antiperovskite TlTi$_3$N, neutral nitrogen-site vacancy, 35 atoms per supercell; DFT-PBE (remark: doubtful: the moment doesn't fit the electron count, so bands are partly filled on this k-mesh); total magnetization of the cell: 1.121 μB; largest local magnetic moment (spin contribution): 0.038 μB